DFT results

Ta2BaK2O7 [No. 139], at T = 300 K | r²SCAN | cubic force at classical thermal amplitudes (% of harmonic) 15 | four-phonon percentage of the total scattering rate of heat-carrying phonons 11 | off-diagonal contribution to lattice thermal conductivity in percent 6
Ta2SrN4 [No. 63] | r²SCAN+SOC (remark: The undoped crystal's own electrons and holes change the coefficient by 10 μV/K or more up to 10¹⁸ per cm³ at 600 K and up to 10¹⁹ at 900 K, and the second set's often at heavier doping and lower temperature too. Those values, of which some even have their sign reversed, hang on the gap, and on giving electrons and holes the same relaxation time. r2SCAN usually makes a gap too narrow. HSE06 gives these bands a gap of 1.15 eV) | intrinsic conductivity per unit relaxation time (σ/τ) at T = 300 K 1.2e-05 ×10¹⁸ per Ω m s | intrinsic conductivity per unit relaxation time (σ/τ) at T = 600 K 0.018 ×10¹⁸ per Ω m s | intrinsic conductivity per unit relaxation time (σ/τ) at T = 900 K 0.26 ×10¹⁸ per Ω m s